First-principles data

We ran r2SCAN meta-GGA on an extra C atom in amorphous TiSi (mean over cells, at the highest saddle of the easiest endless path) (remark: a learned potential made the glass) and found that its distance from C to the nearest host atom is 1.85 Å and its coordination number of C is 4.3.
We ran r2SCAN meta-GGA on a single C atom inserted into amorphous Ta<sub>36</sub>Si<sub>14</sub>N<sub>50</sub> (mean over cells, at the highest saddle of the easiest endless path) (remark: a learned potential made the glass) and found that its distance from C to the nearest host atom is 1.54 Å and its coordination number of C is 4.3.